r2SCAN+rVV10 predicts that a BeO(0001)A/LaGaO$_3$(110) stack has a work of separation of 2.60 J/m², a shortest distance across of 1.51 Å and an interface dipole of -0.847 eV. r2SCAN+rVV10 predicts that a hexagonal NbN(10-11)/Cu$_3$Sn(001) stack has a work of separation of 2.80 J/m², a shortest distance across of 2.14 Å and a contact potential of -0.989 eV. r2SCAN+rVV10 predicts that TiS$_2$ in bilayer form (remark: this method failed a lab check: work of separation) has a work of separation of 0.323 J/m². r2SCAN+rVV10 gives a Si(100)/InPO$_4$(011) stack a work of separation of 1.98 J/m², a shortest distance across of 1.68 Å and an interface dipole of -1.16 eV. r2SCAN+rVV10 gives a NaF(100)/LiI(100) stack a work of separation of 0.279 J/m², a shortest distance across of 1.83 Å and an interface dipole of -1.68 eV. r2SCAN+rVV10 gives a Li$_2$S(110)/InGaP$_2$(112) [zincblende (110)] stack a work of separation of 1.22 J/m², a shortest distance across of 2.45 Å and an interface dipole of -1.24 eV. r2SCAN+rVV10 gives a Pr$_2$O$_2$Te(103)/InP(110) stack a work of separation of 0.695 J/m², a shortest distance across of 2.20 Å and an interface dipole of -0.875 eV. r2SCAN+rVV10 gives a TiN(100)/Cr$_2$AlC(0001) stack, coincidence cell 2 a work of separation of 2.86 J/m², a shortest distance across of 2.05 Å and a contact potential of -1.93 eV. r2SCAN+rVV10 predicts that a MgS(100)/SrSb$_2$O$_6$(10-12) stack has a work of separation of 1.05 J/m², a shortest distance across of 1.98 Å and an interface dipole of -0.495 eV. r2SCAN+rVV10 gives a SnF$_3$(100)/MgO(100) stack a work of separation of 0.639 J/m², a shortest distance across of 1.99 Å and an interface dipole of 1.96 eV. r2SCAN+rVV10 predicts that a SiO$_2$(101) (P4$_1$2$_1$2)/LaBO$_3$(100) stack, coincidence cell 2 has a work of separation of 2.71 J/m², a shortest distance across of 1.63 Å and an interface dipole of 2.88 eV. r2SCAN+rVV10 gives a Zr(10-10)/W$_2$C(010) stack a work of separation of 5.40 J/m², a shortest distance across of 2.12 Å and a contact potential of -0.972 eV.